{"compound": "In₂O₃ (cubic, Ia-3) with 6.25% Nb occupancy of the In sublattice (1.9×10²¹ cm⁻³)", "system": "periodic array of neutral dopants, site beside 6 O, at the undoped r2SCAN lattice, site symmetry 2, no spin-orbit coupling", "method": "TASK on r²SCAN geometries", "remark": "not checked against measurements; another form is close in energy, and other methods may prefer it", "Fermi level relative to the conduction band minimum of the undoped host at the same electron concentration with a jellium background [eV]": 1.611}
{"compound": "β-Si3N4(0001) with 6.0 NH2 and 6.0 NH per nm²", "system": "Si atom (in H2ISi; bonded to 2 H and I, and to N of the surface) of the adsorbed product of the step N-H* + SiH2I2 → N-SiH2I* + HI, coverage 0.67 per nm²", "method": "r²SCAN+rVV10", "remark": "the product may have lower forms", "Si–H bond length [Å]": 1.48, "Si–I bond length [Å]": 2.50, "bond length between adsorbate Si and surface N [Å]": 1.68, "height z (z = 0 at the top heavy atom of the adsorbate-free surface) [Å]": 1.6}
{"compound": "single Cs atom on freestanding 1H-phase MoS₂ monolayer with both S atoms removed from each of two neighbouring columns", "system": "where it lands, in a periodic sheet of 77 atoms", "method": "r²SCAN+rVV10", "HOMO energy referenced to vacuum at the atom-bearing face [eV]": -4.68, "LUMO energy referenced to vacuum at the atom-bearing face [eV]": -4.08}
{"compound": "shorted FeCAP made of (001)-oriented Pca21 Hf₀.₅Zr₀.₅O₂ and W(110) electrodes", "system": "8 cation planes thick, ordered alloy, bcc W strained to fit the film, abrupt single-domain model, polarization counted from cubic fluorite, with 1/2 F added for each outermost cation at its top interface", "method": "r²SCAN+rVV10", "remark": "not checked against measurements", "ΔΦ_Bn (mean of top and bottom interfaces, up minus down polarization) [eV]": 0.16, "areal energy difference ΔE/A (polarised up minus polarised down) [J m⁻²]": -0.19, "top electrode (TE) bias at which neither polarisation direction is energetically favoured (first-order approximation) [V]": 0.16}
{"compound": "α-alumina", "system": "Si-vacancy pair (SiAl–VAl), charge -1, spin 1/2, about C1 symmetry", "method": "r²SCAN on HSE06 geometries", "net spin magnetization summed over all Al sites [electrons]": -0.02, "net spin magnetization summed over all O sites [electrons]": 1.02, "net spin magnetization summed over all Si sites [electrons]": 0.00}
{"compound": "ScF3(100) at its fivefold site", "system": "reaction Sc(CH3)3* → Sc vacancy + Sc(CH3)3(g) at a top Sc atom (originally bonded to 5 F), 1.62 nm² cell", "method": "rev-vdW-DF2//r²SCAN+rVV10", "remark": "not checked against measurements; the vacancy's form may be peculiar to r2SCAN+rVV10", "energy cost of releasing the etch product from the surface into the gas phase [eV]": 4.09}
{"compound": "polar orthorhombic (Pca21) ZrO2 with Si on 6.25% of the cation sites", "system": "clamped to the polar phase's (111) plane at 0% biaxial strain, in its own lowest orientation, one quasi-random Zr30Si2O64 cell", "method": "HSE06 on r²SCAN+rVV10 geometries", "remark": "not checked against measurements", "highest occupied level relative to that of the polar Pca2_1 film, aligned at the anions [eV]": 0.00, "conduction-band offset relative to the polar Pca21 film (anion-aligned) [eV]": 0.00}
{"compound": "hydroxylated monoclinic HfO2(001), with 7.6 bridging OH per nm²", "system": "reaction O-H* + O-Hf(NMe2)3* → (O)2Hf(NMe2)2* + HNMe2 (later ligand exchange; following O-H* + Hf(NMe2)4 → O-Hf(NMe2)3* + HNMe2; the grafted Hf is bonded to two O and one OH of the surface), 1.06 nm² cell", "method": "transition-state theory on ωB97M-V//r²SCAN+rVV10", "remark": "r2SCAN+rVV10 missed its lab check on barriers", "log k (base 10, s⁻¹), 100 °C": 6.8, "log k (base 10, s⁻¹), 200 °C": 8.2, "log k (base 10, s⁻¹), 300 °C": 9.1, "log k (base 10, s⁻¹), 400 °C": 9.7}